Calculated properties

## zirconia in Pnma, (0 0 1) face, film thickness 19.4 Å
DFT (PBEsol) results
ionization potential: 6.20 eV

## HZO, (001) film, ~8 Å slab cut parallel to {101} of the tetragonal parent structure, with Se occupying the outermost O sites
RPBE results
ionization potential: 6.30 eV

## FePtSi₂ in P2₁, (0 0 1) face, film thickness 4.7 Å
revPBE results
remark: doubtful
ionization potential: 4.88 eV

## K₂PtC₂ in P-3m1, (11-20) face, film thickness 12.7 Å
DFT (PBEsol) results
ionization potential: 2.55 eV

## Sn₂SiGe₃ in Imm2, (1 0 0) face, 8.3 Å film with H-terminated surfaces
DFT (PBEsol) results
ionization potential: 4.39 eV

## CdZnTe₂ in R3m, (11-20) face, film thickness 6.8 Å
DFT (PBE) results
ionization potential: 5.28 eV

## InGaAsSb in R3m, (11-20) surface, 6.6 Å film
DFT (PBE) results
ionization potential: 4.77 eV

## Si₃H, sheet, Cl substituted for the outermost H atoms
DFT (r2SCAN) results
ionization potential: 5.85 eV